Compound & System & Theory & Remark & Result \\
\hline
wurtzite-structure AlN with 33.3% of its cation sites occupied by Gd & film orientation (0001), -2% biaxial strain, Al32Gd16N48 simulation cell, one quasi-random structure & r²SCAN+rVV10 & - & average Born effective charge of Al perpendicular to the c axis 2.63 e; average Born effective charge of Al along the c axis 2.74 e; average Born effective charge of Gd perpendicular to the c axis 3.26 e; average Born effective charge of Gd along the c axis 3.34 e; average Born effective charge of N perpendicular to the c axis -2.84 e; average Born effective charge of N along the c axis -2.94 e \\
hydroxylated α-cristobalite SiO2(101) (single silanols, 4.9 OH/nm²) & band of the O-H stretch of hydrogen-bonded OH bonded to Si (2 modes per cell) at the reacting site before the step Hf-O-H* + SiCl4 → Hf-O-SiCl3* + HCl (earlier: HfCl4 binds at O-H and loses Cl as HCl, then H2O replaces the grafted group's Cl with OH, releasing HCl (three times)), lateral cell size 1.6 nm² & rev-vdW-DF2 & not checked against measurements & integrated IR absorption intensity per cell, polarised along the surface normal 440 km/mol \\
AlMe3 adsorbed on GaAs(100)-(2×2), ending in As dimers with one H each & molecular adsorbate, areal density 0.78 nm⁻² & RPBE-D3//r²SCAN+rVV10 & not checked against measurements; counts from the monomer, though the vapour can be largely dimers & E_slab+ads − E_slab − E_ads,free -0.83 eV \\
H-precovered Ru(0001) (13.8 × 10¹⁴ H cm⁻²): H2* → 2 H* & simulation cell of 1.02 nm² in the surface plane & r²SCAN+rVV10//rev-vdW-DF2 & not checked against measurements & ΔE_rxn (species adsorbed separately) -0.80 eV \\